DFT results

We ran CCSD(T)//ωB97X-D3(BJ) on the gas-phase dissociation SnH2(OMe2) → SnH2 + Me2O (remark: not checked against measurements) and found that its dissociation energy at 0 K is 0.66 eV.
We ran ωB97M-V//ωB97X-D3(BJ) on the reaction BOBr(g) → BBr(g) + O(g) (remark: not checked against measurements) and found that its dissociation energy at 0 K is 8.31 eV.
We ran r2SCAN-D4//ωB97X-D3(BJ) on the reaction TiF(NH₃)(g) → Ti(NH₃)(g) + F(g) (remark: not checked against measurements; a ground state's spin is unsure) and found that its dissociation energy at 0 K is 6.61 eV.
When the unimolecular gas-phase decomposition of Co(CO)(NO)(PH₃) to Co(NO)(PH₃) + CO is calculated with r2SCAN-D4//ωB97X-D3(BJ) (remark: not checked against measurements), the dissociation energy at 0 K is 2.14 eV.